First-principles data

Crystal	Space group	Case	Theory	Remark	Result
CsCl-type GdCu(110) surface	-	film thickness 7.3 Å	DFT (PBEsol)	-	surface energy 1.1 J/m2
monoclinic YSc4AlN6	C2/m	neutral Sc vacancy (V(Sc)) (site 2 of 2), 36 atoms/cell	r2SCAN meta-GGA	doubtful: the moment doesn't fit the electron count, so bands are partly filled on this k-mesh	theoretical widest gap near the Fermi level 1.160 eV; theoretical gap between filled and empty levels 0.000 eV
cubic Ca2RuAlO6	Fm-3m	-	DFT (PBEsol)	not the ground state	magnetic moment 0.2 μB/atom
rhombohedral SrRuIr2Ga4	R-3m	substitutional Ca on the Sr site (Ca(Sr)), on 1 of 4 sublattice sites	r2SCAN meta-GGA	-	substitution energy 0.0 eV